DFT results

## clean Ru(0001) surface, reaction [C5H7N2]* + Ru(tmm)(CO)3 → [C5H7N2]Ru(tmm)(CO)2* + CO (Ru(tmm)(CO)3 = tricarbonyl(trimethylenemethane)ruthenium) at a full inhibitor layer of 1,3-dimethylimidazol-2-ylidene (bound by IMe → C5H7N2* + ½ H2; 3.8 per nm²), less one molecule per cell,, at a gas pressure of 10 Pa, in a 1.57 nm² simulation cell
transition-state theory on r2SCAN+rVV10 results
remark: not checked against measurements; from a constrained structure, not a true saddle; the product can fall back, so it assumes a further step that takes 1 s; the top may be a constrained point on the way into the layer; with estimated vibrations
log10 of the net rate per site in s⁻¹ at 150 °C, ignoring competing reactions: -11.0
log10 of the net rate per site in s⁻¹ at 250 °C, ignoring competing reactions: -10.9
log10 of the net rate per site in s⁻¹ at 350 °C, ignoring competing reactions: -9.2

## amorphous Si3N4 with 4.3 NH2 and 4.3 NH per nm², reaction N-H* + CoCp(CO)2 → N-Co(CO)2* + CpH (CoCp(CO)2 = dicarbonyl(cyclopentadienyl)cobalt), 1.16 nm² cell, gas at 10 Pa
transition-state theory on HSE06-D3(BJ)//r2SCAN+rVV10 results
remark: r2SCAN+rVV10 missed its lab check on sticking probabilities; its edge-sharing tetrahedra may be unusually reactive; one patch of a glass that a learned potential made; the slab has a lower form; with estimated vibrations
log10 of the net rate per site in s⁻¹ at 150 °C, ignoring competing reactions: -13.2
log10 of the net rate per site in s⁻¹ at 250 °C, ignoring competing reactions: -11.1
log10 of the net rate per site in s⁻¹ at 350 °C, ignoring competing reactions: -9.7
log10 of the net rate per site in s⁻¹ at 450 °C, ignoring competing reactions: -8.7

## H-terminated Si(100)-(2×1), one H per surface dimer atom, reaction B2H6 → B2H5* + H* (opening one of the surface's Si-Si bonds), at a gas pressure of 10 Pa, in a 1.18 nm² simulation cell
transition-state theory on optB88-vdW//r2SCAN+rVV10 results
remark: r2SCAN+rVV10 missed its lab check on sticking probabilities; a lower path may exist; with estimated vibrations
log10 of the net rate per site in s⁻¹ at 150 °C, ignoring competing reactions: -28.6
log10 of the net rate per site in s⁻¹ at 250 °C, ignoring competing reactions: -22.7
log10 of the net rate per site in s⁻¹ at 350 °C, ignoring competing reactions: -18.6
log10 of the net rate per site in s⁻¹ at 450 °C, ignoring competing reactions: -15.7

## amorphous MoO3 with 4.1 OH per nm² (a model of molybdenum's native oxide), reaction [C2H5O]* + MoCl5 → Cl* + [C2H5O]MoCl4 at a full inhibitor layer of ethanol (bound by EtOH + OH* → C2H5O* + H2O; 3.4 per nm²), less one molecule per cell,, 1.46 nm² cell, gas at 10 Pa
transition-state theory on HSE06-D3(BJ)//r2SCAN+rVV10 results
remark: not checked against measurements; in the adsorbed product the ligand only bridges to the surface; one patch of a glass that a learned potential made; with estimated vibrations
log10 of the net rate per site in s⁻¹ at 250 °C, ignoring competing reactions: 4.1
log10 of the net rate per site in s⁻¹ at 400 °C, ignoring competing reactions: 3.5
log10 of the net rate per site in s⁻¹ at 550 °C, ignoring competing reactions: 2.8